Task: estimate the r2SCAN meta-GGA result for the (31$\bar{4}$1) twin interface in Hf (hcp) (remark: not checked against measurements).
Answer: work of separation from the relaxed surface energies of the pristine crystal 3.30 J/m² and bulk cleavage energy on the grain boundary planes 4.11 J/m²

Q: What does r2SCAN meta-GGA give for the Σ5 (110)/(7-10)[001] asymmetric tilt grain boundary in bcc Fe (remark: not checked against measurements; r2SCAN probably overstates its magnetism)?
A: The work of separation from the relaxed surface energies of the pristine crystal is 3.47 J/m².